When RhF6 + CH3CH2I + H2 thermal ALD of Rh on an Rh(111) substrate, reactants dosed in the order listed (doses: 10 Pa for 2 s then 100 Pa for 10 s then 100 Pa for 10 s, with 5 s purges) is calculated with a mean-field microkinetic model on RPBE//rev-vdW-DF2 (worse than guessing on published processes) (remark: this model missed its lab check; saturation is unsure, as dense layers rebuild the surface; near this end, etching may be this functional's error), the highest temperature of the ALD window (scanned from 50 to 400 °C) is 275 °C.

When thermal ALD of Ir on Ir(111) from IrCl(CO)3, then O3, then H2 (doses: 10 Pa for 2 s then 100 Pa for 10 s then 100 Pa for 10 s, with 5 s purges) is calculated with a mean-field microkinetic model on r²SCAN+rVV10//rev-vdW-DF2 (worse than guessing on published processes) (remark: this model missed its lab check; the model has no sink for the precursor's carbon, so any that stays limits growth; no sign that the precursor is stable), the highest temperature of the ALD window (scanned from 50 to 400 °C) is 300 °C.

We ran a mean-field microkinetic model on optB88-vdW//rev-vdW-DF2 (worse than guessing on published processes) on thermal ALD of ruthenium films on Ru(0001) from the diene complex Ru(dmbd)(CO)3 with H2O as the second reactant (doses: 10 Pa for 2 s then 100 Pa for 10 s, with 5 s purges, dmbd: 2,3-dimethylbutadiene) (remark: this model missed its lab check; the model has no sink for the precursor's carbon, so any that stays limits growth; no sign that the precursor is stable) and found that its highest temperature of the ALD window (scanned from 50 to 400 °C) is 400 °C.